DFT results

According to DFT (PBEsol), ordered Zr<sub>0.5</sub>Ti<sub>0.5</sub>S<sub>2</sub> (P-4m2) (at 6 gigapascals) has a volume of 17.8 Å³/atom.
According to PBE+D3, ordered Cd<sub>0.2</sub>Zn<sub>0.8</sub>S<sub>0.8</sub>Te<sub>0.2</sub> (R3m) has a volume of 22.3 Å³/atom.